Calculated properties

tetragonal Al2BP2As (space group No. 119), biaxially strained by -0.8% in the (001) plane by PBEsol on HSE06 bands+SOC -> isotropic average of the electron mobility at room temperature 451.4 cm²/Vs, mean electron mobility in the plane of strain at room temperature 629.9 cm²/Vs, electron mobility μ_⊥ (perpendicular to the strained plane, T = 300 K) 94.58 cm²/Vs, directionally averaged hole mobility at room temperature 431.1 cm²/Vs, 300 K average hole mobility in the plane of the applied strain 449.0 cm²/Vs, hole mobility μ_h normal to the plane of strain at room temperature 395.3 cm²/Vs
trigonal Zn2HgMg3Te6 (space group No. 156) by DFT-r2SCAN -> frequency of the lowest Γ-point optical mode (negative values denote imaginary frequencies) 18.39 cm-1, orientation-averaged phonon thermal conductivity at room temperature 2.993 W m⁻¹ K⁻¹, lattice contribution to the thermal conductivity normal to the c axis at room temperature 3.734 W m⁻¹ K⁻¹, isotopically pure lattice thermal conductivity κ_pure at room temperature, averaged over x, y and z 3.076 W m⁻¹ K⁻¹
Sc2AgAl (space group Cmcm), on the lattice of Sc2AgZn by DFT-r2SCAN -> avg. NN distance r_NN 2.830 Å, average Al-site bond length (14 nearest neighbors) 3.110 Å
Cu2MgSiTe4 (space group I-42m) by PET-OMat-S (machine-learned potential) -> elastic stiffness c44 28.21 GPa, Poisson's ratio ν_H in the Hill approximation 0.321, longitudinal wave velocity of the polycrystalline aggregate 3.831 km/s, polycrystalline transverse sound velocity 1.968 km/s, elastic-constant Debye temperature T_D 215.2 K
trigonal Sn2VS2Se4 (space group No. 156), fixed TaSn2S2Se4 cell by DFT-PBEsol -> net magnetic moment μ 0.12 μB per atom
tetragonal Mg2Cd3SeTe4 (space group No. 119) by CAM-B3LYP -> calculated minimum direct band gap 4.295 eV
WC-type ZrSe (space group No. 187) by GFN1-xTB (tight binding) (remark: without LO-TO splitting) -> top zone-centre optical mode 152 cm-1
trigonal CrPbInF6 (space group No. 143) by DFT (LDA) -> highest spin moment of any atom 2.697 Bohr magnetons